Simulation summary

rev-vdW-DF2 gives the reaction Al(CH3)3* → Al(CH3)2* + CH3* on Al-terminated RuAl(100) (remark: this method puts whole depositions too far uphill) a reaction energy for separately adsorbed reactants and products of 0.43 eV.
r2SCAN on HSE06 geometries predicts that the complex formed by O-site N and Al-site C (N_O–C_Al) in sapphire (aluminium oxide) (charge -1, spin 1/2, about C1 symmetry, nucleus: O with 1 C at 1.44 Å and 3 Al at 1.95 to 2.12 Å, 1.44 Å from the atom with the most spin) (remark: this charge is never the stable one; in a test radical the isotropic part was over 25% off the all-electron value) has a ¹⁷O Fermi contact term of -22.7 MHz and an anisotropic ¹⁷O hyperfine coupling constant b (A∥ = a + 2b) of -10.5 MHz.
PBEsol on r2SCAN geometries predicts that an extra Mg atom in amorphous Ta2N (relaxed from the largest voids, mean over sites) (remark: the same calculation in r2SCAN missed its lab check; a learned potential made the glass; the glass settled further at some sites; single hops understate the barrier to diffusion) has a minimum migration energy for one hop of 2.11 eV and a dissolution energy at the saddle point of the lowest-barrier hop, relative to bulk Mg of 2.67 eV.
r2SCAN+rVV10 predicts that one Kr atom in amorphous phase of HfSiO₄ (at one cell's lowest site, centred 3.24 Å from the nearest atom of the undisturbed glass, closest contact Kr to O 3.31 Å) (remark: not checked against measurements; a learned potential made the glass) has a solution energy E_sol (gas-phase reference, negative = bound) of -0.41 eV and a ZPE correction to E_sol of 0.01 eV.